Computed values

## amorphous SiO2 film surface with an areal OH density of 4.1/nm², bis(tert-butylimido)bis(dimethylamido)molybdenum adsorbed on a full inhibitor layer of acetic acid (bound by AcOH + OH* → C2H3O2* + H2O; 3.4 per nm²), less one molecule per cell,, 1.45 nm² surface unit cell, gas-phase pressure of 10 Pa
transition-state theory on r2SCAN+rVV10 results
remark: not checked against measurements; one patch of a glass that a learned potential made; the slab has a lower form; with estimated vibrations
common logarithm of the fraction of sites occupied by the intact molecule at equilibrium at 250 °C, disregarding reactions: -7.5

## alpha-aluminium oxide, C dopant on an Al site, charge 0, spin 1/2, about C3 symmetry, nucleus: O with 3 Al at 1.76 to 1.86 Å, 2.63 Å from the atom with the most spin, mean of 3 alike
hybrid DFT (HSE06) results
atomic p spin population ρp (PAW sphere): 0.008 electrons

## tetragonal (P42/nmc) HfO2 co-doped with La on 6.25% and Gd on 6.25% of the cation sites, with compensating vacancies on 3.12% of the O sites, zero pressure, one Hf28La2Gd2O62 SQS
r2SCAN+rVV10 results
remark: the tetragonal cell is distorted, and is tetragonal only on average
mean Bader net atomic charge on lanthanum: 2.15 e
mean Bader net atomic charge on hafnium: 2.73 e
mean Bader net atomic charge on gadolinium: 2.21 e
mean Bader net atomic charge on oxygen: -1.37 e

## InMe3/Ti(0001) adsorption system with no coadsorbates, undissociated, 0.84 molecules/nm²
r2SCAN+rVV10 results
remark: partly dissociated, with a bond stretched by over 18%; may include a change of the slab's magnetic state; the slab's magnetism is unchecked; the slab's magnetism is probably much exaggerated; at best metastable, as a reacted form is lower in r2SCAN+rVV10; some Bader basins are ill defined
adsorbate charge state from Bader charge analysis (net charge, electron gain negative): -1.20 e